Simulation summary

r2SCAN+D3(BJ) predicts that the neutral selenium vacancy (site 4 of 7) in trigonal Hf2Ta2SSe7 (P3m1) (36-atom host supercell, chemical potentials taken from the elemental phases) (remark: doubtful: the cell's symmetry or starting geometry may have kept it from a lower structure) has a defect formation enthalpy ΔHf of 3.97 eV. HSE06 hybrid DFT predicts that orthorhombic Hf3TiAu4 (Fmm2) has a ΔEf of -0.49 eV atom⁻¹. DFT (PBEsol) predicts that hexagonal V4C2PS (P-6m2) has a ΔEf of -0.83 eV atom⁻¹. r2SCAN meta-GGA predicts that trigonal Sc3GeS2 (P-3m1) has an average DOS within approximately ±0.4 eV of the Fermi level of 0.388 states/eV per atom. DFT (PBEsol) predicts that TiMn2O6 (P-31m) (remark: not the ground state; without LO-TO splitting) has an ω_max(Γ) of 747 1/cm. r2SCAN meta-GGA predicts that tantalum at the niobium position in tetragonal NbW6Mo (P4/mmm) (1 of 4 replaced) has a ΔE_sub of -0.14 eV. DFT-LDA gives the (100) surface of Au2Cu2Sn (P4/mbm) (6.9 Å film) (remark: doubtful) a work function φ of 4.32 eV. DFT (PBEsol) predicts that the neutral chromium vacancy in rhombohedral Mn2Cr3FeO8 (R-3m) (28-atom host supercell, chemical potentials taken from the elemental phases) has a defect formation enthalpy ΔHf of 3.06 eV. r2SCAN meta-GGA gives the (100) monoclinic Ta10W surface (C2/m) (17.5 Å thick) an average nearest-neighbor distance ⟨dNN⟩ of 2.756 angstrom, a distance between the top and bottom atomic planes of the slab of 16.70 angstrom and a smallest interatomic separation of 2.611 angstrom. r2SCAN+D3(BJ) gives antimony at the sulfur position (site 1 of 2) in a sheet of TiS2I2 (1 of 12 replaced) (remark: doubtful) an ionisation energy of 5.42 eV. PBEsol+D3(BJ) gives Mg substituting for Na in NaSeAsS (Cc) (1 in 8) (remark: doubtful: it includes the strain energy of another functional's geometry) a ΔE_sub of -0.84 eV. DFT (PBEsol) predicts that monoclinic AlInBi4Se8 (P2/m) has a volume of 25.9 Å3/atom. DFT (PBEsol) gives rhombohedral Rh2Co5 (R-3m) a lowest zone-center optical phonon frequency (negative if imaginary) of 63.25 1/cm. HSE06 hybrid DFT gives V3Al (P4/mmm) an average DOS within approximately ±0.4 eV of the Fermi level of 0.529 states/eV per atom. r2SCAN meta-GGA predicts that the (010) monoclinic Ga4N2PAs surface (Cm) (8.8 Å thick) has a calculated direct gap Eg,dir of 0.585 eV. HSE06 hybrid DFT predicts that Te substituting for Se in TiSn3S6Se2 (C2) (1 in 4) has a calculated maximum bandgap in the neighbourhood of the Fermi energy of 0.733 eV and a calculated electronic gap between occupied and empty levels of 0.733 eV. r2SCAN meta-GGA predicts that copper at the hafnium position in tetragonal Hf2Si (I4/mcm) (1 of 16 replaced) has an average DOS within approximately ±0.4 eV of the Fermi level of 0.542 states/eV per atom. optB88-vdW predicts that gold at the copper position in tetragonal Pt2CuAl (P4/mmm) (1 of 8 replaced) (remark: doubtful: it includes the strain energy of another functional's geometry) has a ΔE_sub of 0.75 eV. DFT (PBEsol) predicts that the (11-20) rhombohedral Mg2Pb3S3Se2 surface (R3m) (8.1 Å thick) (remark: doubtful: the cells may differ in a second way, such as a distortion that only some of them made, so their differences needn't come from the stated change) has an electron affinity of 3.40 eV. r2SCAN meta-GGA gives orthorhombic Hf2Ir5Pt (Pbam) a length of lattice vector a of 5.576 angstrom, a unit cell dimension b of 11.16 angstrom and a lattice constant c of 3.960 angstrom. PET-MAD-S 1.6 (machine-learned potential) predicts that tetragonal RbCaF3 (P4/mbm) has a lowest zone-center optical phonon frequency (negative if imaginary) of 56.01 1/cm. rVV10 predicts that scandium at the vanadium position in trigonal MoVSe2Te2 (P3m1) (1 of 4 replaced) has an average DOS within approximately ±0.4 eV of the Fermi level of 0.435 states/eV per atom, a degree of spin polarisation around EF of 21.98 %, a net μ_spin per cell of 2.994 Bohr magnetons and a highest spin moment of any atom of 0.977 Bohr magnetons. DFT-LDA predicts that trigonal AlSiS3 (P-31m) has a hole effective mass mh* harmonically averaged over directions of 0.493 m_e. HSE06 hybrid DFT predicts that copper at the chromium position in cubic WMo2Cr (F-43m) (1 of 8 replaced) (remark: doubtful) has a net μ_spin per cell of 0.999 Bohr magnetons and a highest spin moment of any atom of 0.095 Bohr magnetons.